Simulation summary

CCSD(T)//ωB97X-D3(BJ) predicts that the gas-phase dissociative ionization e⁻ + GaMe3(NCMe) → GaMe2(NCMe) + CH3⁺ + 2 e⁻ (NCMe: acetonitrile) (remark: not checked against measurements) has a thermodynamic energy threshold E_thr at 0 K of 13.15 eV. DD-r2SCAN gives a N monovacancy next to Al on the Si site (VN–AlSi) in sinoite (disilicon dinitride oxide) (in its lowest form at each charge) (remark: the pair may not be bound; not checked against measurements) a relaxation volume in charge state -2 with the Fermi level at the valence band maximum of 10.6 Å3, a defect relaxation volume in charge state -2 at E_F = E_CBM of -9.6 Å3, a rate of change of the formation energy with equibiaxial tensile strain in (001), charge -2, Fermi level at the top of the valence band of -312 meV/% and a strain coefficient of the formation energy for uniaxial stress along [100], tension positive, charge state q = -2, E_F = VBM of -129 meV/%. r2SCAN predicts that wurtzite-phase CdS (P6_3mc) with an Br concentration of 5.5×10²⁰ cm⁻³ (2.78% of the S sites) (periodic array of neutral dopants, at the undoped r2SCAN+rVV10 lattice, no spin-orbit coupling) (remark: not checked against measurements) has a free electrons per dopant of 1. r2SCAN+rVV10 gives ZrO2, polar orthorhombic Pca21 structure, O sublattice 3.12% vacant with no charge compensation (clamped to the polar phase's (111) plane at 0% biaxial strain, in its own lowest orientation, Zr32O62 cell) an average Bader charge of Zr of 2.61 e and an average Bader charge of O of -1.35 e.